First-principles data

O(ads) on Ru(101̄5) precovered with C5H5 at 1.8 groups/nm², surface cell area 1.69 nm² by rev-vdW-DF2 (remark: this method missed its lab check on clean surfaces; the clean surface's cell may differ in width) => E_ads − E_ads(clean surface), positive if weaker -0.12 eV
AlCl3 adsorbed on Al/Sc-terminated Al3Sc(111) precovered with 2.5 (MeCp) per nm², surface cell area 2.03 nm² by r2SCAN+rVV10//rev-vdW-DF2 (remark: the same calculation in rev-vdW-DF2 missed its lab check on clean surfaces; the surface itself rearranges; the layer rearranges into a higher form than its reference, and a lower one may exist; an adsorbed state may be short-lived; it may split as it lands; may include a further rebuilding of the surface; the clean surface's cell may differ in width) => E_ads − E_ads(clean surface), positive if weaker 0.37 eV
adsorbed CH₃CH(CH₃)OH on Me-amd-precovered (2.5 nm⁻²) Ir(111), 1.61 nm² cell, Me-amd: N,N'-dimethylacetamidinate by optB88-vdW//rev-vdW-DF2 (remark: the same calculation in rev-vdW-DF2 missed its lab check on clean surfaces; the clean surface's cell may differ in width; it binds differently on the clean surface) => E_ads − E_ads(clean surface), positive if weaker -0.02 eV
NH2 adsorbed on Rh(111) precovered with 1.9 (MeCp) per nm², 1.57 nm² cell by r2SCAN+rVV10//rev-vdW-DF2 (remark: the same calculation in rev-vdW-DF2 missed its lab check on clean surfaces; the slab's lower magnetic state isn't used; the clean surface's cell may differ in width) => E_ads − E_ads(clean surface), positive if weaker 0.20 eV
SiH₂CH₃/CoSi(100) (Co/Si termination, Cp precoverage 1.9 nm⁻²), surface cell area 1.56 nm² by r2SCAN+rVV10//rev-vdW-DF2 (remark: the same calculation in rev-vdW-DF2 missed its lab check on clean surfaces; the slab's lower magnetic state isn't used; the clean surface's cell may differ in width) => E_ads − E_ads(clean surface), positive if weaker 0.00 eV
CH2OH adsorbed on Mo(110) precovered with 1.1 PhMe per nm², surface cell area 1.75 nm² by rev-vdW-DF2 (remark: this method missed its lab check on clean surfaces; the clean surface's cell may differ in width) => E_ads − E_ads(clean surface), positive if weaker 0.24 eV
adsorbed Ni(CH₂CHCH₂)₂ on the Ni-terminated δ-phase Ni₂Si(100) slab (lattice parameters b < a < c) with a preadsorbed Cl coverage of 5.7 nm⁻², surface cell area 1.05 nm² by RPBE//rev-vdW-DF2 (remark: the same calculation in rev-vdW-DF2 missed its lab check on clean surfaces; it binds differently on the clean surface) => E_ads − E_ads(clean surface), positive if weaker 1.95 eV
Ni(tmeda)Cl2 adsorbed on Ni/Si-terminated NiSi(111) precovered with 5.2 Cl per nm², 1.54 nm² cell, tmeda: tetramethylethylenediamine by r2SCAN+rVV10//rev-vdW-DF2 (remark: the same calculation in rev-vdW-DF2 missed its lab check on clean surfaces; the layer rearranges into a higher form than its reference, and a lower one may exist; it may split as it lands; the search may have missed a lower arrangement of the layer; may be bound too weakly, as this method favours another spin; it binds differently on the clean surface) => E_ads − E_ads(clean surface), positive if weaker 1.32 eV
atomic Cl adsorbed on Si-terminated CoSi2(111) precovered with 2.7 Me-amd per nm², 1.49 nm² cell, Me-amd: N,N'-dimethylacetamidinate by RPBE//rev-vdW-DF2 (remark: the same calculation in rev-vdW-DF2 missed its lab check on clean surfaces; the layer rearranges into a lower form than its reference; the layer has a lower arrangement that the search missed; the clean surface's cell may differ in width) => E_ads − E_ads(clean surface), positive if weaker -0.32 eV